First-principles data

formula; symmetry; method; result
Ca3Ag; Pnma, orthorhombic; r²SCAN; "mean net atomic charge of Ca from Bader analysis 1.01 e; mean net atomic charge of Ag from Bader analysis -3.04 e"
LaIn; P4/mmm; r²SCAN; "optical dielectric constant (real part, 633 nm) -4.0; ε2 at 633 nm 24"
Y3RhPt2Sn3; P-62m, hexagonal; r²SCAN; "Sn 5s orbital occupancy per atom 1.3; barycentre of the filled part of the Sn 5s band referenced to the Fermi energy -7.91 eV; Sn 5p orbital occupancy per atom 2.8; barycentre of the filled part of the Sn 5p band referenced to the Fermi energy -3.00 eV"
KTmSe2; R-3m, rhombohedral; r2SCAN+rVV10; "electric field gradient (EFG) Vzz at potassium nuclei -1.63 ×10²¹ V/m²; asymmetry parameter η of the K EFG tensor 0.00; magnitude of CQ(K) 2.38 MHz; maximum potassium nuclear quadrupole resonance (NQR) frequency 1.19 MHz; electric field gradient (EFG) Vzz at selenium nuclei -0.27 ×10²¹ V/m²; asymmetry parameter η of the Se EFG tensor 0.00"
Rh2Ti4S9; P-3c1, trigonal; r²SCAN; "colour parameter L* 67; a* (CIELAB colour) 6; CIELAB yellow-blue coordinate b* 3; C* value in CIELAB color space 7"
ZrNi12; I4/mmm, tetragonal; r²SCAN; "ρλ product along the least favorable axis 11.5 ×10⁻¹⁶ Ω m²; spin polarization of the current 34 %"
Ca7V3N9; P21/m, monoclinic; r²SCAN; "V 3d orbital occupancy per atom 3.3; vanadium 3d band centre (filled states only, valence band top at zero) -3.77 eV; N 2p orbital occupancy per atom 4.5; nitrogen 2p band centre (filled states only, valence band top at zero) -3.54 eV"
Sr5Bi3O; I4/mcm, tetragonal; r2SCAN+rVV10; "band-gap shift per unit pressure -4.4 meV/GPa; computed derivative of the band gap with respect to ln V 0.15 eV; computed V(∂Eg^dir/∂V) 0.15 eV; volume scaling exponent of the magnetic moment 0.37; K 35.0 GPa"